First-principles data

[PBE+D2] Sb2Se2Te in R3m, No. 160, atomically thin sheet, 3L (remark: doubtful: it includes the strain energy of another functional's geometry): cleaving energy = 0.40 J m-2
[LDA] ordered W0.5Mo0.5Te2 in Pmma, No. 51, atomically thin sheet, 2L: cleaving energy = 0.35 J m-2
[PBE+D3(BJ)] ordered Sn0.5Ge0.5Se2 in P2/m, No. 10, atomically thin sheet, 3L: cleaving energy = 0.39 J m-2
[PET-OMat-S+D3(BJ) (machine-learned potential)] diindium trisulfide in R-3m, No. 166, atomically thin sheet, 3L: cleaving energy = 0.35 J m-2
[PBE+D3(BJ)] BiSbSeTe2 in R3m, No. 160, atomically thin sheet, thickness 1 layer: cleaving energy = 0.44 J m-2
[PBE+D3(BJ)] SrFI in P4/nmm, sheet, 1 layer: cleaving energy = 0.28 J m-2
[PBE+D3(BJ)] Bi2In2As3Br3 in Cm, No. 8, atomically thin sheet, 2L: cleaving energy = 0.49 J m-2
[LDA] 1T-titanium(IV) selenide, atomically thin sheet, 2L: cleaving energy = 0.31 J m-2
[PBE+D3(BJ)] BiSb3Te6 in Pm, No. 6, atomically thin sheet, 2L: cleaving energy = 0.45 J m-2
[PET-OMAD-S+D3(BJ) (machine-learned potential)] BiSbTe3 in C2/m, No. 12, atomically thin sheet, 2L: cleaving energy = 0.77 J m-2
[PET-OMAD-S+D3(BJ) (machine-learned potential)] WPBr in R3m, No. 160, atomically thin sheet, 2L: cleaving energy = 1.05 J m-2
[PET-OMat-S+D3(BJ) (machine-learned potential)] diarsenic tritelluride in C2/m, No. 12, atomically thin sheet, 2L: cleaving energy = 0.57 J m-2
[PBE+D3(BJ)] MoSeTe in P-3m1, No. 164, atomically thin sheet, 4L: cleaving energy = 0.56 J m-2
[LDA] Bi2SSe2 in R-3m, No. 166, atomically thin sheet, 2L: cleaving energy = 0.27 J m-2
[PET-MAD-S 1.6+D3(BJ) (machine-learned potential)] ordered W0.5Mo0.5S1.5Se0.5 in Pm, No. 6, atomically thin sheet, 2L: cleaving energy = 0.48 J m-2
[PBE+D3(BJ)] ordered Ge0.5Si0.5CrTe3 in R3, No. 146, atomically thin sheet, thickness 1 layer: cleaving energy = 0.43 J m-2